Computed values

HfPdPb [P4/nmm]; r2SCAN+rVV10; magnetization M 0.00 Bohr magnetons per atom
10 µm thick 3C-C layer with a doping concentration of 7 × 10¹⁵ cm⁻³; VASP (mBJ); breakdown voltage 1900 V; electron drift velocity vd at breakdown 1.75 10⁷ cm/s; ionization threshold energy of holes 7.11 eV
Ag2BeCl4 [Fd-3m]; PBE0; calculated direct band gap 4.60 eV; mass per unit volume 4.11 g/cm³
ThNiBeC [P4/nmm]; DFT-r2SCAN; mass per unit volume 9.10 g/cm³; signed distance to the hull of all other phases (positive above) 58 meV per atom; atomisation energy per atom 5.87 eV per atom; N(EF) 0.24 per eV per atom
NbSiAs [P4/nmm]; DFT-r2SCAN; mass per unit volume 6.69 g/cm³; signed distance to the hull of all other phases (positive above) -73 meV per atom; atomisation energy per atom 5.30 eV per atom; N(EF) 0.18 per eV per atom
CrFeP2 [Pmc21]; DFT-r2SCAN; largest atomic magnetic moment 1.58 μ_B; net magnetization 0.00 T; abs(P(EF)) 0.0 %; energy of the lowest non-ferromagnetic order relative to the ferromagnetic state -27 meV per magnetic atom
AlOF [P21/c]; DFT-r2SCAN; B0 123 GPa
KLuSnO4 [Pnma], interstitial hydrogen; the study of a defect (r2SCAN+rVV10, against HSE06's band edges); formation energy of the defect with the Fermi level at mid-gap, under growth conditions that favour it 0.12 eV
Si: silicon with 1 F and 1 Sn added, and 3 Si removed, in charge state −1, structure 436d90; our DFT code (PBEsol); energy difference ΔE with respect to the starting configuration -0.71 eV
Ac2O2Te [I4/mmm]; DFT-HSE06; calculated direct band gap 3.08 eV
Zn2HfTiN4 [Pm]; DD-RSH-CAM with spin-orbit coupling; calculated band gap Eg 2.88 eV
NaYSi [Cmcm]; r2SCAN+rVV10; enthalpy of formation -0.41 eV per atom
TbNi2B5C [Amm2]; DFT-PBEsol; mass per unit volume 7.20 g/cm³; N(EF) 0.31 per eV per atom
zinc-doped GaP with a dopant concentration of 10^19.45 cm⁻³, annealed at 550 °C after growth at 950 °C, an anion share of 0.5 and a hydrogen partial pressure of 10^0 bar; our DFT code (r2SCAN); log10 of the free hole concentration p in cm⁻³ 19.45; acceptor energy level 0.0431 eV; thermodynamic supersaturation -0.415 eV
LaNiGe2(1 3 1) surface [Cmcm]; DFT-r2SCAN; r²SCAN adsorption energy E_ads of molecularly adsorbed CH4 -0.23 eV; final-state energy for CH4 dissociation onto adjacent sites (r2SCAN) 0.44 eV
FeGaO2Cl2 [P21]; r2SCAN+U; volume 21.1 Å³ per atom